DFT results

Task: estimate the r²SCAN result for 1/3[1̄21̄0](101̄0) slip in gallium mononitride (P6₃mc) (d = 1.84 Å between the planes either side of the cut, ne = 2×10²⁰ cm^-3) (remark: not checked against measurements).
Answer: unstable stacking energy, atoms relaxed only perpendicular to the fault plane 2519 mJ/m², fractional slip displacement at the energy maximum, relaxed only along the plane normal 0.5 and τ_max (relaxed only along the normal) 25.97 GPa